Crystal	Symmetry	Case	Functional	d$_{min}$(N-Al) [Å]	d$_{min}$(N-Ti) [Å]	N–vacancy distance (vacancy on the nearest ideal Al site) [Å]
hexagonal Ti$_2$AlC	#194	V_Ti–N complex, N adjacent to 2 Al and 2 Ti, one Al_Ti antisite formed by Al vacating its own site	r2SCAN meta-GGA	1.95	2.05	1.67